Calculated properties

LAK with a full core hole on r²SCAN geometries run on amorphous Ga-Zn oxide (Ga:Zn = 1:2), O atom (neighbours Ga at 1.92 Å (which has 5 O), Zn at 1.93 Å (4 O), Zn at 1.94 Å (4 O)), defect-free, quenched sample 2, 1 eV broadening, energy scale calibrated to ZnO's measured peak (remark: such values missed their lab check; a learned potential made the glass) finished: O K-edge onset energy (σ = 0.25 Mb) = 531.58 eV, centre of gravity of the oxygen K-edge X-ray absorption spectrum over 528–548 eV = 538.73 eV, O K-edge XANES peak energy (peak 1 of 3) = 533.5 eV, O K-edge XAS peak position (peak 2 of 3) = 537.7 eV, O K-edge absorption peak energy (3rd of 3 peaks) = 545.8 eV
r²SCAN with a full core hole run on amorphous InGaZnO4 of low density (5.53 g/cm³), O atom (neighbours Ga at 1.91 Å (which has 4 O), Zn at 1.98 Å (4 O), Zn at 2.12 Å (4 O), Zn at 2.13 Å (5 O); 2.46 Å from the defect) at an O vacancy (charge +2; the missing O was bonded to 1 In, 1 Ga and 2 Zn; nearest metals Zn at 1.5 Å, Ga at 2.3 Å, In at 2.4 Å, Ga at 3.2 Å and Zn at 3.3 Å), 1 eV broadening, energy scale calibrated to ZnO's measured peak (remark: such values missed their lab check; a learned potential made the glass) finished: O K-edge onset energy (σ = 0.25 Mb) = 532.08 eV, centre of gravity of the oxygen K-edge X-ray absorption spectrum over 528–548 eV = 538.30 eV, O K-edge XANES peak energy (peak 1 of 3) = 534.1 eV, O K-edge XAS peak position (peak 2 of 3) = 536.1 eV, O K-edge absorption peak energy (3rd of 3 peaks) = 541.4 eV
LAK with a full core hole on r²SCAN geometries run on amorphous Ga-Zn-O with Ga:Zn = 1:5, O atom (neighbours Zn at 1.93 Å (which has 4 O), Zn at 1.95 Å (3 O), Ga at 1.96 Å (4 O), Zn at 1.97 Å (4 O); 2.86 Å from the defect) at an O vacancy (charge +2; the missing O was bonded to 4 Zn; nearest metals Zn at 2.4 Å, Zn at 2.5 Å, Zn at 2.5 Å, Zn at 2.7 Å and Zn at 3.6 Å), broadening width 1 eV, energies corrected to reproduce the experimental peak in ZnO (remark: such values missed their lab check; a learned potential made the glass) finished: O K-edge onset energy (σ = 0.25 Mb) = 532.28 eV, centre of gravity of the oxygen K-edge X-ray absorption spectrum over 528–548 eV = 538.99 eV, O K-edge XANES peak energy (peak 1 of 5) = 534.7 eV, O K-edge XAS peak position (peak 2 of 5) = 536.4 eV, O K-edge absorption peak energy (3rd of 5 peaks) = 538.2 eV, photon energy of the 4th of 5 absorption maxima at the oxygen K edge = 542.2 eV
r²SCAN with a full core hole run on non-crystalline In–Ga–Zn oxide with [In]:[Ga]:[Zn] = 2:3:1, O atom (neighbours Zn at 1.98 Å (which has 4 O), In at 2.11 Å (5 O), In at 2.11 Å (6 O)), melt-quench model no. 8, without defects, 1 eV smearing, energy calibration from the experimental ZnO peak position (remark: such values missed their lab check; a learned potential made the glass) finished: O K-edge onset energy (σ = 0.25 Mb) = 531.13 eV, centre of gravity of the oxygen K-edge X-ray absorption spectrum over 528–548 eV = 538.15 eV, O K-edge XANES peak energy (peak 1 of 5) = 532.3 eV, O K-edge XAS peak position (peak 2 of 5) = 535.9 eV, O K-edge absorption peak energy (3rd of 5 peaks) = 537.6 eV, photon energy of the 4th of 5 absorption maxima at the oxygen K edge = 540.1 eV
r²SCAN with half a core hole run on amorphous In-Ga-O with In:Ga = 2:1, O atom (of a hydroxyl; neighbours Ga at 2.04 Å (which has 6 O), In at 2.32 Å (5 O), In at 2.39 Å (6 O); H at 0.971 Å; 0.97 Å from the defect) at interstitial H (charge +1; as a hydroxyl; nearest metals Ga at 2.4 Å, In at 2.6 Å, Ga at 2.9 Å, In at 2.9 Å and In at 3.1 Å), broadening width 1 eV, energies corrected to reproduce the experimental peak in ZnO (remark: such values missed their lab check; a learned potential made the glass) finished: O K-edge onset energy (σ = 0.25 Mb) = 533.57 eV, centre of gravity of the oxygen K-edge X-ray absorption spectrum over 528–548 eV = 540.00 eV, O K-edge XANES peak energy (peak 1 of 3) = 535.8 eV, O K-edge XAS peak position (peak 2 of 3) = 539.6 eV, O K-edge absorption peak energy (3rd of 3 peaks) = 542.2 eV
LAK with a full core hole on r²SCAN geometries run on non-crystalline In–Ga–Zn oxide with [In]:[Ga]:[Zn] = 1:4:1, O atom (neighbours Ga at 1.84 Å (which has 4 O), Zn at 1.99 Å (4 O), In at 2.11 Å (6 O); 2.58 Å from the defect) at an O vacancy (charge 0; the missing O was bonded to 2 Ga and 1 Zn; nearest metals Ga at 1.5 Å, Ga at 1.6 Å, Zn at 2.2 Å, Zn at 3.6 Å and Zn at 3.6 Å), broadening width 1 eV, energies corrected to reproduce the experimental peak in ZnO (remark: such values missed their lab check; a learned potential made the glass) finished: O K-edge onset energy (σ = 0.25 Mb) = 531.81 eV, centre of gravity of the oxygen K-edge X-ray absorption spectrum over 528–548 eV = 538.52 eV, O K-edge XANES peak energy (peak 1 of 4) = 533.7 eV, O K-edge XAS peak position (peak 2 of 4) = 536.3 eV, O K-edge absorption peak energy (3rd of 4 peaks) = 540.0 eV, photon energy of the 4th of 4 absorption maxima at the oxygen K edge = 545.6 eV
r²SCAN with a full core hole run on amorphous In-Zn-O with In:Zn = 1:5, hydroxyl's O at interstitial H (charge +1) (remark: such values missed their lab check; a learned potential made the glass; some sites include a lasting rearrangement of the glass) finished: O K-edge onset (σ = 0.25 Mb, 1 eV broadening, calibrated to expt. ZnO peak, avg. of 27 sites) = 533.38 eV, onset energy E_onset of the O K absorption edge at 0.25 Mb (smallest of 27 site values, 1 eV broadening, calibrated against the measured ZnO peak) = 532.13 eV, onset energy E_onset of the O K absorption edge at 0.25 Mb (largest of 27 site values, 1 eV broadening, calibrated against the measured ZnO peak) = 533.96 eV, spread (1 s.d.) of the X-ray absorption onset at the oxygen K edge among 27 sites = 0.35 eV, mean O K-edge leading-edge position at 0.25 Mb for the 6 sites with 1 In and 2 Zn in the first coordination shell (1 eV broadening, calibrated to the experimental ZnO peak position) = 533.38 eV, O K-edge XAS onset energy averaged over the 19 sites coordinated by 3 Zn (at a cross section of 0.25 Mb, broadened by 1 eV, aligned to the experimental ZnO peak) = 533.40 eV
r²SCAN with a full core hole run on non-crystalline In–Ga–Zn oxide with [In]:[Ga]:[Zn] = 1:2:1, O atom (neighbours Ga at 1.82 Å (which has 4 O), In at 2.12 Å (6 O), In at 2.19 Å (5 O)), melt-quench model no. 8, without defects, 1 eV smearing, energy calibration from the experimental ZnO peak position (remark: such values missed their lab check; a learned potential made the glass) finished: O K-edge onset energy (σ = 0.25 Mb) = 532.01 eV, centre of gravity of the oxygen K-edge X-ray absorption spectrum over 528–548 eV = 538.47 eV, O K-edge XANES peak energy (peak 1 of 2) = 533.6 eV, O K-edge XAS peak position (peak 2 of 2) = 536.7 eV
LAK with a full core hole on r²SCAN geometries run on amorphous Ga-Zn-O with Ga:Zn = 2:1, O atom (neighbours Ga at 1.79 Å (which has 4 O), Ga at 1.83 Å (4 O), Zn at 1.96 Å (4 O)), melt-quench model no. 4, without defects, 1 eV smearing, energy calibration from the experimental ZnO peak position (remark: such values missed their lab check; a learned potential made the glass) finished: O K-edge onset energy (σ = 0.25 Mb) = 532.86 eV, centre of gravity of the oxygen K-edge X-ray absorption spectrum over 528–548 eV = 538.83 eV, O K-edge XANES peak energy (peak 1 of 2) = 536.4 eV, O K-edge XAS peak position (peak 2 of 2) = 541.8 eV
r²SCAN with half a core hole run on amorphous In-Zn oxide (In:Zn = 2:1), O atom (neighbours Zn at 1.93 Å (which has 4 O), Zn at 2.03 Å (4 O), Zn at 2.05 Å (4 O), In at 2.22 Å (6 O)), defect-free, quenched sample 1, 1 eV broadening, energy scale calibrated to ZnO's measured peak (remark: such values missed their lab check; a learned potential made the glass) finished: O K-edge onset energy (σ = 0.25 Mb) = 531.95 eV, centre of gravity of the oxygen K-edge X-ray absorption spectrum over 528–548 eV = 538.62 eV, O K-edge XANES peak energy (peak 1 of 3) = 534.6 eV, O K-edge XAS peak position (peak 2 of 3) = 540.6 eV, O K-edge absorption peak energy (3rd of 3 peaks) = 545.7 eV
r²SCAN with half a core hole run on non-crystalline In–Ga–Zn oxide with [In]:[Ga]:[Zn] = 3:2:1, O atom (neighbours Ga at 1.84 Å (which has 4 O), Ga at 2.08 Å (6 O), In at 2.13 Å (4 O), In at 2.39 Å (6 O)), melt-quench model no. 5, without defects, 1 eV smearing, energy calibration from the experimental ZnO peak position (remark: such values missed their lab check; a learned potential made the glass) finished: O K-edge onset energy (σ = 0.25 Mb) = 532.12 eV, centre of gravity of the oxygen K-edge X-ray absorption spectrum over 528–548 eV = 538.71 eV, O K-edge XANES peak energy (peak 1 of 3) = 534.1 eV, O K-edge XAS peak position (peak 2 of 3) = 536.2 eV, O K-edge absorption peak energy (3rd of 3 peaks) = 538.4 eV
r²SCAN with a full core hole run on amorphous In-Zn-O with In:Zn = 1:2, O atom (neighbours Zn at 2.02 Å (which has 4 O), Zn at 2.06 Å (4 O), Zn at 2.08 Å (4 O), In at 2.13 Å (5 O); 2.32 Å from the defect) at an O vacancy (charge +2; the missing O was bonded to 3 In and 2 Zn; nearest metals Zn at 2.2 Å, In at 2.4 Å, In at 2.4 Å, Zn at 2.4 Å and In at 2.6 Å), broadening width 1 eV, energies corrected to reproduce the experimental peak in ZnO (remark: such values missed their lab check; a learned potential made the glass) finished: O K-edge onset energy (σ = 0.25 Mb) = 531.69 eV, centre of gravity of the oxygen K-edge X-ray absorption spectrum over 528–548 eV = 538.51 eV, O K-edge XANES peak energy (peak 1 of 2) = 533.8 eV, O K-edge XAS peak position (peak 2 of 2) = 544.7 eV